Computed values

α-cristobalite SiO2(101) with 4.9 single silanols per nm², reaction O-WF5* + N2H4 → O-WF4(NHNH2)* + HF (co-reactant's ligand exchange; following O-H* + WF6 → O-WF5* + HF; the grafted W is bonded to one O of the surface), 1.63 nm² cell / transition-state theory on rev-vdW-DF2//r2SCAN+rVV10 (remark: r2SCAN+rVV10 missed its lab check on barriers; a higher saddle may lie on the way; a lower path may exist; the products lie above the transition state) / log10 k_ads→TS (k in s⁻¹) at 300 °C: 0.3 / log10 k_ads→TS (k in s⁻¹) at 400 °C: 1.8